Computed values

crystal  symmetry  system  theory  remark  result
Sb2O4Se  C2/m  at 6 GPa  DFT-PBEsol  -  cell length a 8.916 Å; lattice parameter b 7.642 Å; lattice constant c 5.427 Å; ρ_calc 4.546 g/cc; average nearest-neighbor distance 1.997 Å; mean bond length between the Sb site and its 4 nearest neighbours 1.917 Å
NbW3S4Te4  Pm  -1.2% biaxial strain in the (010) plane  r²SCAN+D3(BJ)  -  density of states within about 0.4 eV of the Fermi energy 0.312 states/eV per atom; total energy per atom referenced to zero strain 2.098 meV per atom; average of the two in-plane principal stresses (tension taken as positive) -1.296 GPa
TlNaO2  R-3m  -  DFT-PBEsol  -  volume per atom 13 Å³ per atom
TaHfGe2Si2  C2  -  MACE-MPA-0 (machine-learned potential)  -  shear modulus (VRH average) 105.8 GPa; modulus of elasticity (Hill average) 263.2 GPa
AlTlH4  I4/mcm  +4.5% biaxial strain in the (001) plane, other dimensions held  DFT-PBE  -  calculated lowest direct band-gap energy E_dir 0.373 eV
NbAl2LaO7  Cmcm  -  optB88-vdW  -  calculated bandgap energy 3.3 eV
ordered InSe0.5S0.5  R3m  -  PET-OMat-S+D3(BJ) (machine-learned potential)  -  enthalpy of formation -0.5 eV/atom
ordered Sn0.5Ge0.5  P63/mmc  at 4.5 GPa  DFT-r2SCAN  -  DOS at the Fermi level 0.487 states/eV per atom
GeBi4Te7  P-3m1  -1.5% uniaxial strain along [0001]  DFT (LDA)  -  volume per atom 31 Å³ per atom
Cs2AgGaCl6  P-3m1  +1.6% uniaxial strain along [0001]  HSE06@PBE  -  calculated bandgap energy 3.9 eV
Pt3Ni3Sn2  P-4m2  -  DFT-PBEsol  -  volume per atom 14 Å³ per atom
Al2IrLi  Fm-3m  -  DFT-r2SCAN  -  density of states within about 0.2 eV of the Fermi energy 0.371 states/eV per atom; average electron speed at the Fermi level 8.158 10⁵ m/s
RuAu4  R-3m  +0.75% biaxial strain in the (0001) plane  SevenNet-0 (machine-learned potential)  -  total energy per atom referenced to zero strain 1.215 meV per atom; average of the two in-plane principal stresses (tension taken as positive) 1.457 GPa
TiMoN2  P-3m1  +0.5% biaxial strain in the (0001) plane  AM05  doubtful  density of states within about 0.2 eV of the Fermi energy 0.295 states/eV per atom
MoNbS3Se  P3m1  -  PBE+D3(BJ)  -  volume per atom 19 Å³ per atom
InB2N2Sb  Cm  -  DFT-r2SCAN  -  calculated bandgap energy 0.0 eV